DFT results

formula	space group	system	method	remark	result
disilicon dinitride oxide	Cmc2_1, #36	substitutional Al impurity at the Si site complexed with a missing O atom (Al(Si)–V(O)), charge 0, spin 1/2, about C1 symmetry, nucleus: Al with 3 N at 1.79 to 1.80 Å, part of the defect, 3.14 Å from the atom with the most spin	DFT-HSE06	this charge is never the stable one; the isotropic part lacks core polarization	a_iso(²⁷Al) 66.6 MHz; ²⁷Al dipolar hyperfine coupling b (A_∥ = a_iso + 2b) 12.0 MHz
reaction Mo((CH3)3CN)2(N(CH3)2)2* → Mo((CH3)3CN)2(CH3NCH2)(N(CH3)2)* + H* on Mo(110) precovered with 4.6 H per nm²	-	1.75 nm² cell	rev-vdW-DF2	-	breaking C-H bond distance at the TS 1.60 Å; rigid-slab imaginary frequency at the first-order saddle point, given as a positive number 924 cm^-1; total net Bader charge of the adsorbed species in the TS geometry -1.78 e; E_ZPE(TS) − E_ZPE(IS) -0.16 eV
bare RuAl(110)	-	C atom (bonded to H, N and 2 C; one of 2 alike) of intact adsorbed SiH3(NiPr2), coverage 1.00 per nm²	RPBE ΔSCF on r²SCAN+rVV10 geometries	its lab check passed, but had no case like this; at best metastable, as a reacted form is lower	Fermi-referenced C 1s XPS binding energy calibrated to a single measured peak 285.87 eV
bulk HfO2	P21/c	etch reaction HfO2(s) + 4 CF3COOH(g) → Hf(CF3COO)4(g) + 2 H2O(g)	RPBE//r²SCAN+rVV10	only r2SCAN+rVV10 has a lab check's verdict	overall ΔE per removed atom 0.32 eV
bare AlN(10-10)	-	O atom (in O2; bonded to O, and to Al of the surface; one of 2 alike) of reacted H2O2 (split into O2 (on Al) and 2 × H (on N)), coverage 1.08 per nm²	r²SCAN+rVV10	other products may be lower	O–O bond length 1.50 Å; d(O–Al_surf) 1.77 Å; height above the topmost non-hydrogen atom of the adsorbate-free surface 1.7 Å
amorphous In-Ga-Zn oxide (In:Ga:Zn = 2:2:1)	-	O atom (bonded to 1 In, 1 Ga and 1 Zn; 3.04 Å from the defect) at interstitial H (charge +1; as a hydroxyl; nearest metals Zn at 2.4 Å, In at 2.6 Å, In at 2.7 Å, Zn at 2.8 Å and Ga at 2.9 Å)	DFT-r2SCAN	such values missed their lab check; a learned potential made the glass	electric quadrupole coupling constant C_Q of the O-17 nucleus 5.53 MHz; EFG asymmetry parameter η 0.32
gas-phase reaction WBr5 → WBr4 + Br	-	-	ωB97M-V//PBE0-D3(BJ)	not checked against measurements; spin-orbit coupling is treated only roughly	reaction enthalpy Δ_rH at T = 298 K 171.1 kJ mol⁻¹
zinc-blende GeSi	-	substitutional Fe impurity at the Ge site (Fe(Ge)), ordered model, neutral	DFT-HSE06	from a small supercell, whose images affect the defect strongly	Fe self-force constant (same in all directions) 14.9 eV/Å²